crystal, space group, method, calculated band-gap energy [eV]
Mo3Al8, #12, r²SCAN, 0.0
Ba3YCr4(PO4)8, #5, r2SCAN+U, 0.1
MnIn7Ga24N32, #215, r2SCANh, 1.1
YSiTe3, P-31m, HSE06, 1.5